- CsYMnS3 [Cmcm]: r2SCAN+rVV10 average volume per atom 27.2 Å3/atom
- ScIBr3 [P-1]: r2SCAN+rVV10 Vzz at the Sc nucleus -0.25 ×10²¹ V/m², EFG asymmetry (Sc) 0.13, magnitude of CQ(Sc) 1.34 MHz, highest nuclear quadrupole resonance frequency of scandium 0.286 MHz, Vzz at the I nucleus 144 ×10²¹ V/m², EFG asymmetry (I) 0.05
- Ba2NiCoN2 [Pmmm]: r²SCAN average Bader volume of Ba 24.2 Å^3, average Bader volume of Ni 18.2 Å^3, average Bader volume of Co 18.3 Å^3, average Bader volume of N 13.8 Å^3
- SrIn6Sn4 [P-6m2]: r²SCAN colour parameter L* 89, CIELAB a* (+ red, − green) 0.00, CIELAB b* -2, CIELAB chroma 2
- Ba3Sr8Ca [P-31m]: r²SCAN PDOS(EF) of barium 5d orbitals per eV per atom of Ba 1.19, PDOS(EF) of strontium 4d orbitals per eV per atom of Sr 0.88, PDOS(EF) of calcium 3d orbitals per eV per atom of Ca 0.58
- BaPd2InSn [P4/nmm]: r²SCAN energy width ΔE of the hyperbolic window 0.00 eV, average interband ε₂ between 800 and 2500 nm 34
- Y2CTe [R3m]: HSE computed smallest direct band-gap energy Eg,dir 0.93 eV, computed band-gap energy (incl. SOC) 0.00 eV
- Sr3TaP3O [Pnma]: r2SCAN+rVV10 average volume per atom 26.1 Å3/atom